DFT results

hydroxylated α-cristobalite SiO2(101) (single silanols, 4.9 OH/nm²), band of the C-C stretch of CH bonded to two C and Hf (mixed with the bend of CH bonded to two C and Hf; the 2nd highest in wavenumber of 3 such; 6 modes per cell) at the reacting site after the step O-H* + Hf(MeCp)2Me(OMe) → O-Hf(MeCp)2(OMe)* + CH4, supercell cross-section 1.6 nm² / rev-vdW-DF2 (remark: such values missed their lab check in r2SCAN+rVV10; the product may have lower forms) / harmonic vibrational frequency (intensity-weighted average): 1380 cm-1
diamond cubic Si (space group Fd-3m), B on Si's site next to S on Si's site, charge +1, C3v symmetry, local vibrational mode: the only one, 2-fold degenerate / PBEsol at r2SCAN's lattice / harmonic mode frequency ω (64-site supercell, Brillouin zone sampled at one point): 692 cm-1